Simulation summary

crystal, symmetry, system, theory, remark, result
β-Si3N4, P63/m, "Ag on Si's site, in its lowest form at each charge", DFT (r2SCAN), not checked against measurements, "relaxation volume in charge state -3 with the Fermi level at the valence band maximum 16.7 Å^3; trace of the relaxation volume tensor for q = -3, EF at the CBM 9.8 Å^3; linear strain dependence of the formation energy under in-plane biaxial tension on (001), defect charge -3, Fermi level pinned at the valence band edge -372 meV/%; strain sensitivity of the defect formation energy under [100] uniaxial tensile stress, signed minimum over orientations (q = -3, Fermi level at VBM) -167 meV/%; formation energy change per unit tensile strain under [100] uniaxial stress, highest value over orientations, q = -3, EF at the valence band maximum -4 meV/%"
amorphous HfO2 with 6.7 OH per nm², -, "reaction MoCl5 → MoCl4* + Cl* at a full inhibitor layer of bis(dimethylamino)dimethylsilane (bound by SiMe2(NMe2)2 + H* → SiC4H12N* + C2H7N; 1.7 per nm²), 1.19 nm² cell", r2SCAN+rVV10, an unconfirmed saddle; one patch of a glass that a learned potential made, reacting Mo-O distance at the transition state 2.70 Å; reacting Cl-Hf distance at the transition state 4.91 Å; reacting Mo-Cl distance at the transition state 2.26 Å; reacting O-Hf distance at the transition state 2.17 Å
reaction cyclo[CH(SiCl3)CHCHCHCH]* → (Cp)* + SiCl3* on Ni/Si-terminated NiSi(010) (axes b < a < c), -, -, harmonic transition-state theory on optB88-vdW//rev-vdW-DF2, the same calculation in rev-vdW-DF2 missed its lab check on barriers, "log10 kf(200 °C) in s⁻¹ -4.7; log10 kf(300 °C) in s⁻¹ -1.4; log10 kf(400 °C) in s⁻¹ 0.9; lg(k_rev/s⁻¹) at 300 °C, site-normalised, unit coverages -4.9; log10 of the probability of reaction per surface impingement from the gas at 300 °C -1.3"
sapphire (alumina), -, "C at the Al position (C_Al), charge +1, C3 symmetry, local vibrational mode: the highest of 2, 2-fold degenerate", DFT (r2SCAN), -, mode kinetic energy fraction on the defect C 0.75; fractional contribution to the mode's kinetic energy from the largest contributor of 3 oxygen atoms 1.30 Å from the defect's carbon 0.07; KE(O)/KE(mode) for O at 1.30 Å from defect C (2nd highest ratio of 3 such atoms) 0.07; proportion of the vibrational mode's kinetic energy carried by an O neighbour 1.30 Å away from the C of the defect (3rd greatest share of 3 such neighbours) 0.07